First-principles data

Crystal; Case; Theory; Remark; Log10 of the Eyring rate per bond in s⁻¹ (80 °C, 1 mol/L of etchant)
Ge-Ge bond breaking by HF in aqueous germanium etching (cluster model Ge(GeH₃)₂F-GeH₃); 3 extra explicit H2O, [etchant] = 1 M, direct route, no adduct; ωB97M-V/C-PCM//B3LYP-D4; "this method missed its lab check; the change with temperature is unreliable; ωB97M-V's barriers for Ge and SiGe are far above those from measured etch rates"; -13.2